compound & case & method & remark & result \\
\hline
the aqueous cleavage of the Si-Br bond of Si(SiH3)3-Br (a cluster model of silicon after a halogen's etch) by acid hydrolysis with H3O⁺ & 1 further explicit water, etchant at 1 mol/L, associative path & ωB97M-V/C-PCM//B3LYP-D4 & this method missed its lab check; the change with temperature is unreliable; rough, as its top isn't a saddle; with so few waters the barrier may be far off & lg(k/s⁻¹) per bond from Eyring theory at 80 °C and c(etchant) = 1 mol/L -6.2; lg(k/s⁻¹) per bond from Eyring theory at 160 °C and c(etchant) = 1 mol/L -4.1 \\
Ge-O bond breaking by acid hydrolysis (H$_3$O⁺, aqueous) in the Ge(OGeH$_3$)$_2$(OH)-OGeH$_3$ cluster model of GeO$_2$ & 3 further explicit waters, etchant at 1 mol/L, associative path & LC-ωPBE-D3(BJ)/SMD//B3LYP-D4 & this method missed its lab check; the change with temperature is unreliable; probably too high, as the hydronium must stay beside the bond & lg(k/s⁻¹) per bond from Eyring theory at 80 °C and c(etchant) = 1 mol/L 3.6; lg(k/s⁻¹) per bond from Eyring theory at 160 °C and c(etchant) = 1 mol/L 3.2 \\
wet-etch step in which H$_3$PO$_4$ in water breaks the Si-O bond of the SiO$_2$ cluster model SiF$_3$-OSiH$_3$ & no further explicit waters, etchant at 1 mol/L, associative path & LC-ωPBE-D3(BJ)/SMD//B3LYP-D4 & this method missed its lab check; the change with temperature is unreliable & lg(k/s⁻¹) per bond from Eyring theory at 80 °C and c(etchant) = 1 mol/L 2.8; lg(k/s⁻¹) per bond from Eyring theory at 160 °C and c(etchant) = 1 mol/L 3.1 \\
reaction of aqueous OH⁻ with the SiF$_3$–AsH$_2$ cluster (As-doped Si model) breaking the Si–As bond & 3 further explicit waters, etchant at 1 mol/L, associative path & DLPNO-CCSD(T)/CBS//B3LYP-D4 plus ωB97M-V/SMD solvation & this method missed its lab check; the change with temperature is unreliable & lg(k/s⁻¹) per bond from Eyring theory at 80 °C and c(etchant) = 1 mol/L 5.2 \\